GaF3(01-12), fivefold site, ligand transfer F* + GeCl4 → Cl* + GeFCl3, which hands Cl to a top Ga atom (originally bonded to 5 F), in-plane supercell area: 2.01 nm2
functional: RPBE//r2SCAN+rVV10
remark: r2SCAN+rVV10 missed its lab check on barriers
intrinsic barrier from the adsorbed state: 0.69 eV
saddle-point energy relative to the separated reactants: 1.11 eV
Ea,rev (from the adsorbed products): 0.28 eV

initially clean Al(110) surface with Cl at a coverage of 4.4 × 10¹⁴ cm⁻², recoil ejection of Al from the surface, Al kicked along the outward surface normal with 10.26 eV, bonded by 7 Al-Al and 2 Al-Cl bonds, 2.12 Å beneath the topmost atom, 0.90 nm² supercell, T = 0 K, single trajectory
functional: r2SCAN molecular dynamics
force on aluminum directed back towards the surface at 6.36 fs: 3.56 eV/Å
force on aluminum directed back towards the surface at 13.4 fs: 7.81 eV/Å
force on aluminum directed back towards the surface at 21.08 fs: 5.63 eV/Å
force on aluminum directed back towards the surface at 34.41 fs: 1.22 eV/Å
force on aluminum directed back towards the surface at 50.57 fs: 0.25 eV/Å
force on aluminum directed back towards the surface at 68.32 fs: 0.06 eV/Å

Si-O bond breaking by acid hydrolysis (H3O⁺, aqueous) in the Si(OH)3-OSi(OH)3 cluster model of SiO2, microsolvated by 6 extra waters, 1 mol/L etchant, associative route
functional: r2SCAN-D4/SMD//B3LYP-D4
remark: this method missed its lab check; in ωB97M-V/SMD it lies below a neighboring minimum, so is no barrier from that side; probably too high, as the hydronium must stay beside the bond
Gibbs free energy of the first transition state (Si-O bond formation) relative to the separated reactants at 25 °C: 51.9 kJ/mol

[Mg(C3H2O4)(OH)(H2O)3]- (solvent: water), octahedral, singlet, ligand bound by 2 carboxyl O; ligand, in any protonation state: malonate
functional: ωB97M-V/SMD//B3LYP-D4 with no outer waters
Mg charge in Knizia's intrinsic atomic orbital scheme: 1.64 e
Knizia IAO charge on the malonate ligand: -1.86 e
net charge of the coordinated OH group in the intrinsic atomic orbital basis: -0.83 e
average intrinsic atomic orbital (IAO) charge per coordinated water molecule: 0.01 e
highest IAO charge on any H atom: 0.429 e